| Compound | Functional | Remark | E_a from the adsorbed reactant [eV] | E_TS relative to the gas-phase reactant [eV] |
|---|---|---|---|---|
| the reaction cyclo[C(CH2CH3)CH2CH2CH2CH]* → cyclo[C(CH2CH3)CH2CH2CHCH]* + H* on Ru(0001) | r²SCAN+rVV10//rev-vdW-DF2 | the same calculation in rev-vdW-DF2 missed its lab check | 0.23 | -1.72 |
| the reaction BH2F* → BHF* + H* on Mo(111) | optB88-vdW//rev-vdW-DF2 | the same calculation in rev-vdW-DF2 missed its lab check | 0.26 | -1.55 |